First-principles data

When the TiNb3C2P2 (11-20) surface (P3m1) (4.9 Å slab) is calculated with GGA-PBEsol, the work function is 4.2 eV.
When the Y4ZnC2Bi (11-20) surface (P-6m2) (3.6 Å slab) is calculated with r²SCAN, the work function is 2.4 eV.
We ran r2SCAN+SOC on the Sc5As4Se (0 1 0) surface (Immm) (8.1 Å slab) and found that its work function is 3.7 eV.
When the MgSc4AgZn2 (11-20) surface (R-3m) (4.8 Å slab) is calculated with GGA-PBEsol, the work function is 3.8 eV.
When the TaPt (1 1 0) surface (P4/nmm) (7.1 Å slab) is calculated with SCAN+rVV10, the work function is 4.9 eV.
When the SrNiAl2 (11-20) surface (R-3m) (6.3 Å slab) is calculated with HSE06, the work function is 3.6 eV.
When the (11-20) surface of Ca2BiSb (R3m) (7.3 Å film) is calculated with LDA (remark: doubtful), the work function is 4.0 eV.
We ran r2SCAN+SOC on the PtAg (0001) surface (R-3m) (9.4 Å slab) and found that its work function is 4.7 eV.
We ran r2SCAN+SOC on the (11-20) surface of Pt2Sn3 (R-3c) (10.2 Å film) and found that its work function is 4.3 eV.
We ran GGA-PBEsol on the Ta4RhCo (1 0 1) surface (P4/mcc) (3.9 Å slab) and found that its work function is 4.2 eV.
When the Zr4FeGa (1 1 0) surface (P4/mcc) (13.7 Å slab) is calculated with r2SCAN+rVV10, the work function is 3.2 eV.
We ran r²SCAN on the NbPd2 (0 1 0) surface (Immm) (9.8 Å slab) and found that its work function is 4.4 eV.
We ran r2SCAN+D3(BJ) on the GaAl5 (10-10) surface (P-3m1) (9.9 Å slab) and found that its work function is 4.2 eV.
When the MnFeSn4 (1 0 0) surface (I422) (9.7 Å slab) is calculated with LDA, the work function is 4.5 eV.
We ran r²SCAN on the PtCu2 (11-20) surface (P-3m1) (4.0 Å slab) and found that its work function is 4.8 eV.
We ran r2SCAN+rVV10 on the (100) surface of Ba2MnO4 (I4/mmm) (9.8 Å film) (remark: not the ground state) and found that its work function is 3.6 eV.